Compound, Symmetry, Case, Theory, Remark, Result
La3CuAl3Si2, #157, "Sb_Si, substituted fraction x = 1/6", r²SCAN, -, substitution energy -0.61 eV
Pt3Au, #123, "In_Au, In doping level: 25%", LDA, doubtful, density of states within about 0.4 eV of the Fermi level 1.126 states/eV per atom
ZrTa2Al4 (101) surface, #139, 4.2-Å-thick slab, LDA, -, work function 4.65 eV
RbAuS2, Cmcm, "(100) surface, 11.4 Å film", HSE06, -, computed band gap 1.58 eV
ordered Mg0.125Zn0.875O, #12, -, HISS, -, computed widest gap near the Fermi level 4.068 eV; computed gap between filled and empty levels 4.068 eV
LiLaPtSn, F-43m, "Ni substituting for Pt, 1 in 8", ωB97X, -, computed widest gap near the Fermi level 3.938 eV; computed gap between filled and empty levels 3.938 eV
AuSb, #11, -, PET-OMat-S (machine-learned potential), -, volume 23.1 Å³/atom
WSnS2Se2, #187, "Pb_Sn, substituted fraction x = 1/4", r²SCAN+SOC, doubtful: it includes the strain energy of another functional's geometry, substitution energy 0.92 eV
Fe5Mn2Ni5, #12, -, GGA-PBEsol, doubtful, net moment 0.71 μB/atom
Cs2KTiF6, #225, "Cu_i (q = 0), 30 atoms/cell", GGA-PBEsol, -, largest shift of a host atom 2.312 Å
TiAgIn (11-20) surface, #194, 4.6-Å-thick slab, r²SCAN, -, surface energy 1.02 J/m2
Ga3Al2P3Sb2 (11-20) surface, #160, 8.1-Å-thick slab, r²SCAN, -, electron affinity 4.05 eV
MgBe2Te3, #9, "Au_Be (site 1 of 2), substituted fraction x = 1/12", r²SCAN, -, net spin moment of the cell 0.985 μB; largest spin moment on one atom 0.154 μB
BiSbTe3, -, "V_Te (q = 0) (next to 3 Bi and 3 Sb) in a sheet, 20 atoms/cell", PBE0@PBE, -, computed widest gap near the Fermi level 1.123 eV; computed gap between filled and empty levels 1.123 eV
MoCr4Pt, F-43m, "W substituting for Cr, 1 in 16", LDA, -, density of states within about 0.4 eV of the Fermi level 0.930 states/eV per atom
TiPd14Sn, #123, "V_Pd (q = 0) (site 1 of 5), 32 atoms/cell", GGA-PBEsol, -, density of states within about 0.4 eV of the Fermi level 1.028 states/eV per atom
In5As3S3, #6, "Sn_In (next to 4 As), substituted fraction x = 1/15", optB86b-vdW, doubtful: it includes the strain energy of another functional's geometry, substitution energy 0.77 eV
HgZnS2, P-4m2, "In substituting for Hg, 1 in 8", HSE06, doubtful: it includes the strain energy of another functional's geometry, substitution energy 0.18 eV
Ti5Ru4Al (101) surface, #123, 12.0-Å-thick slab, GGA-PBEsol, -, surface energy 2.84 J/m2
Co4Pt5Cu, #123, -, HSE06, -, computed band gap 0.00 eV
Y4CS3, #139, "N_S (site 1 of 2), substituted fraction x = 1/12", r²SCAN, -, lattice constant a 5.399 Å; lattice constant c 10.85 Å; mean distance from the doped site to its 6 nearest neighbours 2.615 Å; change in volume per atom -2.062 %
Cu3Au-type MnNi3 (311) surface, -, 5.3-Å-thick slab, HISS, -, density of states within about 0.2 eV of the Fermi level 0.247 states/eV per atom; spin polarisation near the Fermi level 0.01 %; largest spin moment on one atom 4.291 μB
FeP4, -, "film with its surfaces parallel to the (110) planes, thickness ≈ 9 Å", HSE12, -, ionization energy 6.03 eV
Mg2PtPd, #65, "Au_Pt, substituted fraction x = 1/8", MN15-L, -, density of states within about 0.4 eV of the Fermi level 0.273 states/eV per atom